Calculations on the reaction LuF2⁺(g) → LuF⁺(g) + F(g) with ωB97M-V//ωB97X-D3(BJ) (remark: not checked against measurements) yield an energy of dissociation at 0 K of 5.98 eV. With ωB97M-V//ωB97X-D3(BJ), we obtain for the gas-phase dissociation TaF5(NCMe)⁺ (rearranged) → TaF4(NCMe)⁺ + F (NCMe: acetonitrile) (remark: not checked against measurements) an energy of dissociation at 0 K of 0.42 eV. Calculations on the gas-phase reaction Sc(SH)⁺ → Sc + SH⁺ with ωB97M-V//ωB97X-D3(BJ) (remark: not checked against measurements) yield an energy of dissociation at 0 K of 7.26 eV. With ωB97M-V//ωB97X-D3(BJ), we obtain for the gas-phase dissociation Si(NH2)(NMe2)3⁺ → Si(NMe2)3⁺ + NH2 (remark: not checked against measurements) an energy of dissociation at 0 K of 2.37 eV.